crystal; symmetry; system; theory; remark; substitution energy [eV]
sinoite (Si2N2O); -; arsenic replacing oxygen, 1 in 6; LDA; doubtful: it includes the strain energy of another functional's geometry; 7.1
rhombohedral cobalt copper silicide (CoCuSi4); R-3m; arsenic replacing silicon (10-fold site), under +4.5% of biaxial strain in the (0001) plane ({111} on the underlying cubic axes), 1 in 16; PBEsol; -; 0.5
monoclinic WGeSi; C2/m; antimony replacing germanium, 1 in 12; PBEsol; -; 1.5
trigonal Co-Cu-Ga compound CoCuGa3; P3m1; iridium replacing cobalt, 1 in 6; PBEsol; doubtful: it includes the strain energy of another functional's geometry; -0.2
Ga4TeSe3; P3m1; Al substituting for Ga (site 2 of 4), 1 in 16; LDA; doubtful: it includes the strain energy of another functional's geometry; -0.1
trigonal magnesium zinc oxide (MgZnO2); P3m1; antimony replacing magnesium (site 1 of 2), 1 in 8; PBE+D3; doubtful: it includes the strain energy of another functional's geometry; 5.4
FeSi-type RuSi; P213; As substituting for Si, 1 in 16; PET-OMAD-S (machine-learned potential); -; 1.1
CdZnSSe; R3m; I substituting for Se, 1 in 7; PET-OMAD-S+D3(BJ) (machine-learned potential); -; 0.5